First-principles data

## TiAlN2 in I41/amd, interstitial I, another low site, I takes a site of N and pushes that atom out, I next to 3 Al and 3 Ti and 11 N, host N displaced off the lattice sites, 0.10 Å from the nearest ideal N site
r²SCAN results
I LVM energy (lowest of 3 modes, fixed host): 26 meV
ħω_2 of I in the frozen host (ω_1 ≤ ω_2 ≤ ω_3): 30 meV
highest vibrational mode energy ħω of I (host atoms fixed): 34 meV

## HfN in Fm-3m, No. 225, bound I–vacancy pair, with the vacancy on the Hf site,, I next to 6 N and 12 Hf
r²SCAN results
I LVM energy (lowest of 3 modes, fixed host): 18 meV
ħω_2 of I in the frozen host (ω_1 ≤ ω_2 ≤ ω_3): 18 meV
highest vibrational mode energy ħω of I (host atoms fixed): 18 meV

## IrSi in Pnma, No. 62, iodine interstitial (I(i)), another low site, I takes a site of Si and pushes that atom out, I next to 6 Ir and 3 Si, host Si displaced off the lattice sites, 0.13 Å from the nearest ideal Si site
r²SCAN results
I LVM energy (lowest of 3 modes, fixed host): 20 meV
ħω_2 of I in the frozen host (ω_1 ≤ ω_2 ≤ ω_3): 23 meV
highest vibrational mode energy ħω of I (host atoms fixed): 24 meV

## Pd in Fm-3m, No. 225, migration of the iodine interstitial, at the highest saddle for diffusion in three dimensions, I next to 8 Pd, host Pd displaced off the lattice sites
r²SCAN results
remark: run without spin, though r2SCAN would give the crystal moments
I LVM energy (lowest of 3 modes, fixed host): 13 meV
ħω_2 of I in the frozen host (ω_1 ≤ ω_2 ≤ ω_3): 19 meV
highest vibrational mode energy ħω of I (host atoms fixed): 33 meV

## TiC in Fm-3m, No. 225, iodine interstitial (I(i)), most stable site, I takes a site of C and pushes that atom out, I next to 6 Ti and 13 C, host C displaced off the lattice sites
r²SCAN results
I LVM energy (lowest of 3 modes, fixed host): 28 meV
ħω_2 of I in the frozen host (ω_1 ≤ ω_2 ≤ ω_3): 29 meV
highest vibrational mode energy ħω of I (host atoms fixed): 31 meV